DFT results

compound, case, theory, remark, E_vac at the face with positive polarisation charge referenced to E_vac at the face with negative polarisation charge [eV]
"freestanding (111)-oriented ZrO₂ thin film 2 cation layers thick, cut from the ferroelectric orthorhombic Pca2_1 phase", "polar axis c, with 4 H2O taken up on each face and 1 × (H⁺ taken off on the positive face and H⁺ added on the negative face) per 46 Å² cell", r²SCAN on r²SCAN+rVV10 geometries, not checked against measurements; some molecules are loosely bound and turn easily; sensitive to the arrangement of H, 0.64
"freestanding (101)-oriented Hf₀.₅Zr₀.₅O₂ thin film 8 cation layers thick, cut from the ferroelectric orthorhombic Pca2_1 phase", "polar axis c, Hf and Zr in alternate planes, at -3% biaxial strain, with 1 × (OH⁻ added on the positive face and H⁺ added on the negative face) per 35 Å² cell", r²SCAN+rVV10, not checked against measurements; sensitive to the arrangement of H, 0.00
a free-standing (111) film of 5 cation layers cut from polar orthorhombic (Pca21) HfO2, "polar axis c, with 1 NH3 taken up on each face per 45 Å² cell", PBEsol on r²SCAN+rVV10 geometries, not checked against measurements; sensitive to the arrangement of H, -1.77